near-interface H interstitial at Al₂O₃ on Al₀.₂₅Ga₀.₇₅N(0001), 0.9 Å into the Al0.25Ga0.75N from interface 2, the N face, (000-1), of Al0.25Ga0.75N against Al2O3, bonded to 1 N at charge +1, bonded to 2 Al at charge -1 by HSE06 (remark: one site in one model; a metastable level; the H stays a proton, with its electrons on the stack's own atoms; its depth differs with its charge; this method missed its lab check; includes rebonding) -> vertical level above valence band of Al0.25Ga0.75N (charge -1 to 0) 0.26 eV, relaxation energy after the vertical transition (charge -1 to 0) 1.67 eV, mass-weighted displacement ΔQ between the charge states (0/-1) 7.3 amu^½ Å